Calculated properties

Q: What does r²SCAN+rVV10 give for ZnInAsTe [R3m, #160] (temperature: 300)?
A: The κL along c at room temperature (r2SCAN-BTE) is 10.93 W/mK and the isotope effect P = κ_pure/κ_nat − 1 on the lattice thermal conductivity at room temperature in vdW-corrected r2SCAN is 1.6 %.

Q: What does r²SCAN+U give for Na3Li2Cu3Ti4O12 [Cmcm, #63]?
A: The total magnetic moment per atom is 0.00 μ_B/atom.

Q: What does DFT-PBEsol give for NdCrB4 [Pbam, #55]?
A: The bulk modulus is 211 GPa.

Q: What does DFT (r2SCAN) give for CuBe2GaTe4 [I-4, #82]?
A: The crystal density is 5.53 g/cm^3, the decomposition energy ΔEd (compound minus competing phases) is 14 meV per atom and the atomization energy per atom is 3.32 eV/atom.

Q: What does DFT (r2SCAN) give for Zr3O2 [Amm2, #38]?
A: The total magnetic moment per atom is 0.00 μ_B/atom.

Q: What does DFT (r2SCAN) give for the Nb6IrSi(001) surface [Pmna, #53]?
A: The E_surf is 2.63 J/m2.

Q: What does Boltzmann equation in PET-OMat, on a structure that the potential relaxed and DFT didn't give for PbNd3MgSb3O14 [P3121] (temperature: 300)?
A: The mean LTC at room temperature (phonon Boltzmann equation, machine-learned force field) is 1.74 W/mK, the average isotopically pure lattice thermal conductivity at room temperature (BTE, machine-learning potential) is 1.75 W/mK, the average phonon broadening relative to mode frequency at room temperature from the BTE with a machine-learning force field is 2.80 %, the fractional contribution of the wave-like channel to κph at room temperature from the BTE using a machine-learning potential (MLP) is 34.00 %, the four-phonon scattering fraction for heat-carrying phonons at room temperature (BTE, MLIP) is 4.0 % and the Λ at κ_cum/κL = 0.5 (MLP-based phonon BTE, 300 K) is 41.1 nm.

Q: What does DFT (r2SCAN) give for Ba7Bi6InO21 [R-3, #148]?
A: The reflectance contrast between polarisations at 633 nm is 2 points, the ⟨ε2^inter⟩ (λ = 800–2500 nm) is 5.8, the average 700–1350 nm optical absorption per particle volume for a small spherical nanoparticle in water is 32.4 μm² per μm³ and the average 400–700 nm optical absorption per particle volume for a small spherical nanoparticle in water is 6.8 μm² per μm³.

Q: What does r²SCANh give for yttrium orthoborate (YBO3) [R-3c, #167]?
A: The computed min. direct gap is 6.78 eV, the crystal density is 4.15 g/cm^3 and the decomposition energy ΔEd (compound minus competing phases) is 35 meV per atom.

Task: estimate the r²SCAN+rVV10, for the best-conducting or the mean polarisation result for Li7MgCu4Ge4 [P-43m, #215].
Answer: lowest plasmon energy for the electric field along the most conductive direction or averaged over directions 2.08 eV

Q: What does DFT (r2SCAN) give for CuMn3N4 [I4/mmm]?
A: The total magnetic moment per atom is 0.00 μ_B/atom.

Q: What does r²SCAN+U give for titanium(II) oxide (TiO) [P63/mmc, #194]?
A: The maximum local magnetic moment is 0.78 μ_B, the net magnetization is 0.00 T and the energy of the lowest non-ferromagnetic order relative to the ferromagnetic state is -34 meV per magnetic atom.

Q: What does DFT (r2SCAN) give for Ag2BiZn2GaTe2O12 [I41/acd, #142] (temperature: 300)?
A: The κL along c at room temperature (r2SCAN-BTE) is 1.16 W/mK.

Q: What does Boltzmann equation in PET-OMat, on a structure that the potential relaxed and DFT didn't give for orthorhombic gadolinium orthoaluminate (temperature: 300) (remark: without scattering by spins)?
A: The mean LTC at room temperature (phonon Boltzmann equation, machine-learned force field) is 8.61 W/mK, the lattice contribution to the thermal conductivity at room temperature, maximum over all directions (Boltzmann transport, machine-learnt potential) is 9.65 W/mK, the smallest eigenvalue of κ_lat (ML potential, phonon BTE, T = 300 K) is 7.42 W/mK, the anisotropy factor κ_lat(max)/κ_lat(min) at room temperature from the BTE with MLIP force constants is 1.30, the average isotopically pure lattice thermal conductivity at room temperature (BTE, machine-learning potential) is 8.67 W/mK and the κph(300 K) along a from Boltzmann transport with a machine-learned force field is 9.65 W/mK.

Task: estimate the hybrid DFT (HSE06) result for Al2Si2O7 [Pmn21, #31].
Answer: total magnetic moment per atom 0.00 μ_B/atom

Task: estimate the DFT (r2SCAN) result for the (110) surface of zinc-blende AlAs [F-43m].
Answer: E_surf 0.86 J/m2